Calculated properties

hexagonal ZnO (P63mc) with Bi substituting for 2.78% of the Zn atoms (1.2×10²¹ cm⁻³), neutral dopants arranged periodically, fixed undoped r2SCAN cell, without spin-orbit interaction
functional: TASK on r2SCAN geometries
remark: the same calculation in HSE06 missed its lab check
calculated energy gap change of the dopant-free host with an equal number of excess electrons in a homogeneous neutralizing background: -0.068 eV
absorption-edge blueshift for the pristine host with as many added electrons and a uniform compensating background: 1.225 eV
optical effective mass m*_opt of the dopant-free host with as many extra electrons and a uniform neutralizing background: 0.458 m₀
unscreened plasma energy ħω_p of the undoped host at the same electron density in jellium: 1.88 eV

Br-doped InGaZnO4 (R3m, 6.25% of O sites substituted, 3.1×10²¹ cm⁻³), Ga and Zn on distinct layers, neutral supercell dopants, site coordinated by 1 Ga + 3 Zn, host r2SCAN lattice constants, 3m site symmetry, SOC neglected
functional: TASK on r2SCAN geometries
remark: the same calculation in HSE06 missed its lab check; the structure may be peculiar to so small a cell
calculated energy gap change of the dopant-free host with an equal number of excess electrons in a homogeneous neutralizing background: -0.074 eV
absorption-edge blueshift for the pristine host with as many added electrons and a uniform compensating background: 1.866 eV
optical effective mass m*_opt of the dopant-free host with as many extra electrons and a uniform neutralizing background: 0.649 m₀
unscreened plasma energy ħω_p of the undoped host at the same electron density in jellium: 2.55 eV

bulk CdTe (F-43m) in which 6.25% of the cadmium sites are occupied by aluminum (impurity density 9.0×10²⁰ cm⁻³), neutral dopants in a periodic supercell, lattice constants fixed at the undoped r2SCAN+rVV10 values, without SOC
functional: TASK on r2SCAN geometries
remark: the same calculation in HSE06 missed its lab check
calculated energy gap change of the dopant-free host with an equal number of excess electrons in a homogeneous neutralizing background: -0.057 eV

bulk GaSb (F-43m) in which 3.12% of the gallium sites are occupied by cadmium (impurity density 5.5×10²⁰ cm⁻³), neutral dopants in a periodic supercell, lattice constants fixed at the undoped r2SCAN+rVV10 values, without SOC
functional: LAK on r2SCAN geometries
remark: the same calculation in HSE06 missed its lab check
calculated energy gap change of the dopant-free host with an equal number of holes in a homogeneous neutralizing background: -0.005 eV
absorption-edge blueshift for the pristine host with as many holes and a uniform compensating background: 0.466 eV
optical effective mass m*_opt of the dopant-free host with as many holes and a uniform neutralizing background: 0.326 m₀
unscreened Drude plasma frequency of the pure host with equivalent jellium-compensated hole doping: 1.52 eV

MgZnO2 (Pmc2₁) with F replacing 1.56% of the O atoms, a dopant density of 6.6×10²⁰ cm⁻³, ordered alloy, periodic array of neutral dopants, site beside 2 Mg and 2 Zn, at the undoped r2SCAN lattice, site symmetry m, no spin-orbit coupling
functional: LAK on r2SCAN geometries
remark: the same calculation in HSE06 missed its lab check; another form is close in energy, and other methods may prefer it
calculated energy gap change of the dopant-free host with an equal number of excess electrons in a homogeneous neutralizing background: -0.004 eV
absorption-edge blueshift for the pristine host with as many added electrons and a uniform compensating background: 0.742 eV
optical effective mass m*_opt of the dopant-free host with as many extra electrons and a uniform neutralizing background: 0.440 m₀
unscreened plasma energy ħω_p of the undoped host at the same electron density in jellium: 1.44 eV

Zn2SnO4 (P4122) with 3.12% of the Zn atoms replaced by Ti (7.7×10²⁰ cm⁻³), periodically repeated neutral dopants, site with 6 O neighbors, r2SCAN lattice constants of the pristine host, no SOC
functional: LAK on r2SCAN geometries
remark: the same calculation in HSE06 missed its lab check
calculated energy gap change of the dopant-free host with an equal number of excess electrons in a homogeneous neutralizing background: -0.004 eV
absorption-edge blueshift for the pristine host with as many added electrons and a uniform compensating background: 0.940 eV
optical effective mass m*_opt of the dopant-free host with as many extra electrons and a uniform neutralizing background: 0.399 m₀
unscreened plasma energy ħω_p of the undoped host at the same electron density in jellium: 1.63 eV

InAlP2 (P-4m2) with S on 6.25% of the P sites (1.4×10²¹ cm⁻³), ordered alloy, periodic array of neutral dopants, at the undoped r2SCAN lattice, no spin-orbit coupling
functional: LAK on r2SCAN geometries
remark: the same calculation in HSE06 missed its lab check
calculated energy gap change of the dopant-free host with an equal number of excess electrons in a homogeneous neutralizing background: 0.000 eV

crystalline Si3Ge (P-4m2) with 7.5×10²⁰ cm⁻³ of Be impurities at 2.08% Si-site occupancy, ordered alloy host, neutral periodic dopants, site surrounded by 2 Si and 2 Ge, undoped r2SCAN lattice kept, Wyckoff site symmetry mm2, no SOC
functional: DFT (r2SCAN)
remark: the same calculation in HSE06 missed its lab check; another form is close in energy, and other methods may prefer it
calculated energy gap change of the dopant-free host with an equal number of holes in a homogeneous neutralizing background: 0.031 eV
optical effective mass m*_opt of the dopant-free host with as many holes and a uniform neutralizing background: 0.376 m₀
unscreened Drude plasma frequency of the pure host with equivalent jellium-compensated hole doping: 2.35 eV

GaAlAs2 (space group P-4m2) with 12.5% of the Al atoms replaced by Cd (1.4×10²¹ cm⁻³), neutral dopants arranged periodically in an ordered alloy, fixed undoped r2SCAN cell, without spin-orbit interaction
functional: TASK on r2SCAN geometries
remark: the same calculation in HSE06 missed its lab check
calculated energy gap change of the dopant-free host with an equal number of holes in a homogeneous neutralizing background: 0.029 eV
optical effective mass m*_opt of the dopant-free host with as many holes and a uniform neutralizing background: 0.507 m₀
unscreened Drude plasma frequency of the pure host with equivalent jellium-compensated hole doping: 1.93 eV

crystalline GaAlAs2 (P-4m2) with 3.4×10²⁰ cm⁻³ of S impurities at 1.56% As-site occupancy, neutral dopants arranged periodically in an ordered alloy, fixed undoped r2SCAN cell, without spin-orbit interaction
functional: LAK on r2SCAN geometries
remark: the same calculation in HSE06 missed its lab check
calculated energy gap change of the dopant-free host with an equal number of excess electrons in a homogeneous neutralizing background: -0.002 eV

Mo-doped ZnO (P63mc, 1.39% of Zn sites substituted, 5.9×10²⁰ cm⁻³), ordered doping, neutral 3m-symmetry centers, lattice parameters constrained to undoped r2SCAN values, excluding spin-orbit coupling
functional: LAK on r2SCAN geometries
remark: the same calculation in HSE06 missed its lab check
calculated energy gap change of the dopant-free host with an equal number of excess electrons in a homogeneous neutralizing background: -0.009 eV
absorption-edge blueshift for the pristine host with as many added electrons and a uniform compensating background: 1.314 eV
optical effective mass m*_opt of the dopant-free host with as many extra electrons and a uniform neutralizing background: 0.469 m₀
unscreened plasma energy ħω_p of the undoped host at the same electron density in jellium: 1.86 eV

anatase TiO2 (I41/amd) doped with F on 0.781% of the O sites (4.6×10²⁰ cm⁻³), neutral dopants arranged periodically, fixed undoped r2SCAN cell, without spin-orbit interaction
functional: DFT (r2SCAN)
remark: the same calculation in HSE06 missed its lab check
calculated energy gap change of the dopant-free host with an equal number of excess electrons in a homogeneous neutralizing background: 0.021 eV
optical effective mass m*_opt of the dopant-free host with as many extra electrons and a uniform neutralizing background: 0.773 m₀
unscreened plasma energy ħω_p of the undoped host at the same electron density in jellium: 0.903 eV

hexagonal ZnO (P63mc) with Hf substituting for 6.25% of the Zn atoms (2.6×10²¹ cm⁻³), ordered doping, neutral 3m-symmetry centers, lattice parameters constrained to undoped r2SCAN values, excluding spin-orbit coupling
functional: LAK on r2SCAN geometries
remark: the same calculation in HSE06 missed its lab check; another form is close in energy, and other methods may prefer it
calculated energy gap change of the dopant-free host with an equal number of excess electrons in a homogeneous neutralizing background: -0.065 eV
absorption-edge blueshift for the pristine host with as many added electrons and a uniform compensating background: 2.681 eV
optical effective mass m*_opt of the dopant-free host with as many extra electrons and a uniform neutralizing background: 0.695 m₀
unscreened plasma energy ħω_p of the undoped host at the same electron density in jellium: 3.24 eV

crystalline Si3Ge (P-4m2) with 3.8×10²⁰ cm⁻³ of Bi impurities at 3.12% Ge-site occupancy, neutral dopants arranged periodically in an ordered alloy, fixed undoped r2SCAN cell, without spin-orbit interaction
functional: LAK on r2SCAN geometries
remark: the same calculation in HSE06 missed its lab check
calculated energy gap change of the dopant-free host with an equal number of excess electrons in a homogeneous neutralizing background: 0.003 eV